Formula	Space group	Theory	Remark	E_form [eV/atom]	experiment
Cu3TaSeS3	R3m	rev-vdW-DF2	doubtful: it includes the strain energy of another functional's geometry	-0.68	-
vacancy-ordered double perovskite cesium hexachlorotungstate(IV)	-	DFT-PBE	-	-1.40	formation enthalpy = -1446 kJ/mol, or -1.665 eV/atom (298 K, combustion calorimetry)
Ti3CN2	Immm	PET-OMAD-S (machine-learned potential)	-	-1.67	-
Mg2PdZn	P4/mmm	PET-OMAD-S (machine-learned potential)	-	-0.41	-
Cu3Al2InO6	C2/m	DFT-PBEsol	-	-1.76	-
Ba3ZrSn2O9	P-3m1	DFT-PBEsol	-	-2.68	-
ordered PdSeTe0.5S0.5	P2_1	DFT-PBEsol	-	-0.26	-
PdPtGe	Pm	RPBE	doubtful: it includes the strain energy of another functional's geometry	-0.41	-
ordered Hf0.5Ti1.5N	Amm2	DFT-PBEsol	-	-1.44	-
PtPdSe2S2	P2_1/c	DFT (r2SCAN)	doubtful: it includes the strain energy of another functional's geometry	-0.31	-
TaTiSi4	F222	DFT-PBE	doubtful: it includes the strain energy of another functional's geometry	-0.53	-
HfZrCN	R3m	MACE-MPA-0 (machine-learned potential)	-	-1.43	-
FeCoPtNi	P4mm	PET-OMat-S (machine-learned potential)	-	-0.06	-
sinoite (disilicon dinitride oxide)	-	DFT-PBE	-	-1.54	formation enthalpy = -887.5 kJ/mol (sinoite, 298.15 K)
B1 cadmium oxide	-	LAK	doubtful: it includes the strain energy of another functional's geometry	-1.39	formation enthalpy = -258.2 kJ/mol (monteponite)
ordered Ga1.5Al0.5S3	Cm	optB86b-vdW	doubtful: it includes the strain energy of another functional's geometry	-0.85	-